DFT results

freestanding (010)-oriented HfO$_{2}$ thin film 4 cation layers thick, cut from the ferroelectric orthorhombic Pca2_1 phase, polar axis ∥ c, adsorbate-free; r2SCAN on r2SCAN+rVV10 geometries (remark: not checked against measurements); bulk energy difference ΔE, parent phase minus monoclinic (P21/c) phase: 61.7 meV per cation
vacuum-separated ZrO$_{2}$ (100) slab containing 6 cation planes and constructed from the nonpolar orthorhombic structure (space group Pbcn), hkl in the 5.0 × 5.6 × 5.2 Å cell setting, 2 H$_{2}$O/29 Å² adsorbed on each face; HSE06 on r2SCAN+rVV10 geometries (remark: not checked against measurements); bulk energy difference ΔE, parent phase minus monoclinic (P21/c) phase: 112.1 meV per cation
free-standing Hf$_{0.5}$Zr$_{0.5}$O$_{2}$ slab (parent phase: antipolar orthorhombic Pbca, orientation: (010), cation layers: 2), indices in the a, b, c = 10.0, 5.2, 5.1 Å setting, Hf/Zr alternating plane by plane, adsorbate-free; r2SCAN+rVV10 (remark: not checked against measurements); bulk energy difference ΔE, parent phase minus monoclinic (P21/c) phase: 21.6 meV per cation